Simulation summary

1. AlCd2AgTe4 (I-42m, #121), Sn_Te defect: r2SCAN+rVV10, against HSE06's band edges defect donor level below the conduction band edge 1.35 eV, acceptor ionization energy ΔEA from the valence band edge 0.92 eV, energy separation between the deepest defect level and the nearest band edge 0.90 eV
2. InBF4 (Pnma, #62): r²SCAN hole self-trapping energy 2.006 eV, separation between the STH level and the top of the valence band 4.19 eV